Calculated properties

1. Bi2CdMg2 (No. 164): r²SCAN+rVV10 B_0 43 GPa
2. VSr2O4F (No. 14): r²SCAN crystal density 4.19 g/cc, energy above the convex hull of competing phases 47 meV per atom, atomisation energy per atom 5.87 eV/atom
3. Ga4Ti3O12 (P1), no spin: r²SCAN+U average volume per atom 11 Å^3/atom
4. AlSc2FeO6 (No. 187): r²SCAN+U largest site-resolved magnetic moment 3.79 μB, magnetization 0.00 T, ferromagnetic stabilization energy relative to the lowest competing magnetic order -239 meV per magnetic atom
5. SnBa2O3 (No. 193): r²SCAN calculated E_gap 0.8 eV
6. LuGdO3 (No. 62): r²SCAN B_0 160 GPa
7. Be4BP (No. 82): r²SCAN crystal density 2.34 g/cc, energy above the convex hull of competing phases 680 meV per atom, atomisation energy per atom 3.63 eV/atom, D(E_F) 0.19 per eV per atom
8. FeMnF6 (No. 2): r²SCAN+U average volume per atom 12 Å^3/atom